According to HSE, an N dangling bond (backed by two Si and one Ga) with added F near the interface of Si3N4 on the polar faces of Al0.25Ga0.75N (1.3 Å into the amorphous Si3N4 from interface 1, the metal face, (0001), of Al0.25Ga0.75N against Si3N4) (remark: one site in one model; the site was built around H, so may be tight; a lower structure may be missing; the passivant also bonds to other atoms; not checked against measurements) has a F passivation (binding) energy vs. interstitial F at 4.7 Å depth in amorphous Si3N4, E_F − E_V = 0 in Al0.25Ga0.75N, positive if bound of -0.61 eV.